First-principles data

crystal & symmetry & case & method & remark & result \\
\hline
YPd2Bi & P4/mmm & P4/mmm configuration, 33% heteroatomic pairs & MGGAC & doubtful & N(E) within ~0.4 eV of EF 0.511 states/eV per atom \\
SnPt3Te8 & P-3m1 & under biaxial strain of -1% in the (0001) plane & rev-vdW-DF2 & - & N(E) within ~0.4 eV of EF 0.418 states/eV per atom; energy difference ΔE with respect to the unstrained lattice 2.134 meV per atom; average of the two in-plane principal stresses (tension taken as positive) -1.283 GPa \\
TaRuCoAl9 & R3 & - & r²SCAN & - & N(E) within ~0.4 eV of EF 0.410 states/eV per atom; spin polarisation in the vicinity of the Fermi level -28.06 %; maximum site-projected spin moment 1.503 Bohr magnetons \\
Pd3Ni13 & P-6m2 & P = 5 GPa & SOGGA & - & N(E) within ~0.4 eV of EF 1.560 states/eV per atom; spin polarisation in the vicinity of the Fermi level -62.26 %; maximum site-projected spin moment 0.686 Bohr magnetons \\